Simulation summary

HfTiZr4N2 (C2/m)
functional: DFT-r2SCAN
density of states within about 0.4 eV of the Fermi level: 0.592 states/eV per atom
energy of mixing from HfZr2N and TiZr2N in the Immm structure: 9.204 meV/atom

Fe4Nb2Zr2As3P (Pm)
functional: HSE03
density of states within about 0.4 eV of the Fermi level: 0.486 states/eV per atom

Ga12Mn (Im-3), substitutional Fe impurity at the Mn site, 1 in 4
functional: r²SCAN+rVV10
density of states within about 0.4 eV of the Fermi level: 0.383 states/eV per atom
spin polarisation near the Fermi level: -16.56 %
net spin moment of the cell: 10.82 μB
largest spin moment on one atom: 3.460 μB

zeta′-SnAu5
functional: DFT-PBEsol
density of states within about 0.4 eV of the Fermi level: 0.271 states/eV per atom

Ni4Fe5 (I4/mmm), substitutional Co impurity at the Fe site (next to 4 Fe and 8 Ni), 1 in 15
functional: DFT-PBEsol
density of states within about 0.4 eV of the Fermi level: 0.988 states/eV per atom
spin polarisation near the Fermi level: -44.22 %
net spin moment of the cell: 45.42 μB
largest spin moment on one atom: 2.640 μB

Sn2ZrSc3 (P-4m2), neutral Sc-on-Zr antisite defect, 24-atom cell
functional: vdW-DF-C09
density of states within about 0.4 eV of the Fermi level: 0.891 states/eV per atom

Ni2Pt3Co2Fe (P4mm), substitutional Au impurity at the Co site (next to 4 Co and 8 Pt), 12.5% Au
functional: DFT-PBEsol
density of states within about 0.4 eV of the Fermi level: 1.283 states/eV per atom
spin polarisation near the Fermi level: -45.63 %
net spin moment of the cell: 33.03 μB
largest spin moment on one atom: 2.763 μB

HfZr12Al3 (P4/mmm), neutral Hf-on-Al antisite (site 1 of 2), 32-atom cell
functional: DFT-r2SCAN
density of states within about 0.4 eV of the Fermi level: 1.048 states/eV per atom

AgYMg2 (Cmcm), neutral Y-on-Mg antisite defect, 32-atom cell
functional: DFT-HSE06
density of states within about 0.4 eV of the Fermi level: 0.545 states/eV per atom

Si2CGe (Pmm2), neutral Si-site vacancy (site 5 of 6), 48-atom cell
functional: DFT-PBEsol
density of states within about 0.4 eV of the Fermi level: 0.160 states/eV per atom

CaMgRh2Ge2 (C2/m), neutral Ca vacancy, 24-atom cell
functional: DFT-r2SCAN
density of states within about 0.4 eV of the Fermi level: 0.450 states/eV per atom

Sn2La9Mg (P4/mmm)
functional: r²SCAN+SOC
remark: doubtful: the average over energy may be far from the value at the Fermi level itself, and can even change the other way
density of states within about 0.4 eV of the Fermi level: 1.227 states/eV per atom

SnMnMg (P4/nmm), substitutional Zn impurity at the Mg site, 1 in 8
functional: DFT-HSE06
density of states within about 0.4 eV of the Fermi level: 0.274 states/eV per atom
spin polarisation near the Fermi level: -15.36 %
net spin moment of the cell: 33.41 μB
largest spin moment on one atom: 4.389 μB

W3TaSSe7 (P3m1), neutral Se-site vacancy (site 6 of 7), 36-atom cell
functional: r²SCAN+rVV10
density of states within about 0.4 eV of the Fermi level: 0.205 states/eV per atom

Mn3TeO8 (C2/m), neutral O-site vacancy (site 1 of 3), 36-atom cell
functional: DFT-HSE06
remark: not the ground state
density of states within about 0.4 eV of the Fermi level: 0.017 states/eV per atom
net spin moment of the cell: 35 μB
largest spin moment on one atom: 3.868 μB

Sn2CdPb3Te6 (Pm)
functional: optB88-vdW
density of states within about 0.4 eV of the Fermi level: 0.120 states/eV per atom

AlNb2C MAX phase (P63/mmc), substitutional Bi impurity at the Nb site, 1 in 16
functional: optB88-vdW
density of states within about 0.4 eV of the Fermi level: 0.414 states/eV per atom

Ga5IrU (P4/mmm)
functional: DFT-PBEsol
density of states within about 0.4 eV of the Fermi level: 0.847 states/eV per atom

Hf7TiC8 (P4/mmm), neutral Hf vacancy (site 4 of 4), 32-atom cell
functional: AM05
density of states within about 0.4 eV of the Fermi level: 0.244 states/eV per atom

VMo3Se7Te (Cm), substitutional As impurity at the Se site (site 3 of 5), 1 in 28
functional: rVV10
density of states within about 0.4 eV of the Fermi level: 0.486 states/eV per atom

FeSi2 (P4/mmm)
functional: optB88-vdW
density of states within about 0.4 eV of the Fermi level: 0.424 states/eV per atom

Ti3AlO (Cmcm), neutral Al-on-Ti antisite (15-fold site), 30-atom cell
functional: DFT-r2SCAN
density of states within about 0.4 eV of the Fermi level: 0.572 states/eV per atom

InPt4Eu (F-43m)
functional: DFT-HSE06
density of states within about 0.4 eV of the Fermi level: 0.389 states/eV per atom
spin polarisation near the Fermi level: 25.03 %
largest spin moment on one atom: 6.877 μB

ReLi2O3 (R-3c), substitutional Cr impurity at the Re site, 1 in 8
functional: DFT-r2SCAN
density of states within about 0.4 eV of the Fermi level: 0.166 states/eV per atom
spin polarisation near the Fermi level: 75.14 %
net spin moment of the cell: 22.99 μB